According to HSE06, chalcopyrite MgSiAs2 in I-42d has a ΔEf of -0.4 eV/atom.
According to MACE-MPA-0 (machine-learned potential), Cd3Mg3Se2Te4 in P3m1, #156 has a ΔEf of -0.8 eV/atom.
According to HSE06, Cu2In4Ni in R-3m, #166 has a ΔEf of 0.0 eV/atom.
According to rev-vdW-DF2, O2SrTl2 in R-3m, #166 has a ΔEf of -1.6 eV/atom.